DFT results

a free-standing (-111) film of 6 cation layers cut from monoclinic (P21/c) ZrO2, bare, doped with 2 Ga for Zr and 1 O vacancy per 44 Å² cell, dopants in the second cation layer by PBEsol on r²SCAN+rVV10 geometries (remark: the same calculation in r2SCAN+rVV10 missed its lab check) -> segregation energy of Ga from the film's middle, negative if favorable -0.263 eV per Ga